- Hf3Ga2B4 (P-6m2): r2SCAN meta-GGA bulk modulus K 166 GPa
- Ni3V2O8 (P21/c), (100) surface: r2SCAN meta-GGA ionization energy 7.23 eV
- Ba$_4$Sr$_5$Mn$_8$GeO$_{27}$ (R-3m): r2SCAN meta-GGA maximum local magnetic moment 2.42 μ_B, μ_0M_s 0.00 T, FM stabilisation energy against the most favourable competing order -121 meV per magnetic atom
- MgSc$_6$C$_2$O$_6$ (Cmcm): HSE06 hybrid DFT theoretical direct band gap 1.15 eV
- Bi3B4Br5 (R3), (02-21) surface: r2SCAN+rVV10 (remark: perhaps lowered by a distortion) surface energy per unit area 0.26 J/m2
- USiSe (I4/mmm): r2SCAN meta-GGA mass per unit volume 8.79 g cm⁻³, energy relative to the most stable decomposition products 83 meV per atom, cohesion energy 5.22 eV per atom, total density of states (TDOS) at E$_F$ 0.71 per eV per atom; vs experiment: USiSe (tetragonal, P4/nmm): density 8.98 g/cm³ (X-ray density)
- CsK3Ba8O10 (P-3m1): HSE06 hybrid DFT theoretical band gap 2.07 eV
- Au$_2$Cr$_3$O$_{12}$ (I4$_1$/a): r2SCAN+U magnetic moment per atom 0.00 μB per atom
- Zn2ReAs3O13 (P-3): r2SCAN+rVV10 atomic volume 11.0 A^3/atom
- NaY11C6 (P3m1): r2SCAN meta-GGA (remark: the magnetic order is undecided) maximum local magnetic moment 0.09 μ_B, μ_0M_s 0.06 T, abs((N_↑ − N_↓)/(N_↑ + N_↓)) at E$_F$ 1 %
- Ba$_2$Ta$_2$O$_7$ (Cmcm): r2SCAN+rVV10 ΔH$_f$ -3.35 eV per atom
- Al$_3$TeS$_2$ (Cm): HSE06 hybrid DFT theoretical direct band gap 2.31 eV, theoretical SOC-corrected band gap 2.19 eV